DFT results

crystal  symmetry  case  method  remark  result
sapphire (alumina)  -  O-site vacancy, in the q = -2 charge state  r²SCAN  such values missed their lab check, which had only other elements  Al 2p binding energy shift relative to defect-free bulk in the initial-state approximation (single atom 1.1 Å from the defect centre) -2.27 eV; Al 2p binding energy shift relative to defect-free bulk in the initial-state approximation (single atom 1.8 Å from the defect centre) -0.91 eV; Al 2p binding energy shift relative to defect-free bulk in the initial-state approximation (single atom 1.9 Å from the defect centre) -2.18 eV; Al 2p binding energy shift relative to defect-free bulk in the initial-state approximation (single atom 2.0 Å from the defect centre) -2.07 eV; Al 2p binding energy shift relative to defect-free bulk in the initial-state approximation (single atom 4.4 Å from the defect centre) -1.11 eV
wurtzite aluminum nitride  P6_3mc, No. 186  interstitial H, in the q = +1 charge state  r²SCAN  such values missed their lab check, which had only other elements  Al 2p binding energy shift relative to defect-free bulk in the initial-state approximation (single atom 2.0 Å from the defect centre) 0.96 eV; initial-state Al 2p BE shift vs. the perfect crystal (avg. of 3 atoms, 2.3 Å from defect center) 0.44 eV; Al 2p binding energy shift relative to defect-free bulk in the initial-state approximation (single atom 3.3 Å from the defect centre) 0.42 eV; initial-state Al 2p BE shift vs. the perfect crystal (avg. of 3 atoms, 4.2 Å from defect center) 0.67 eV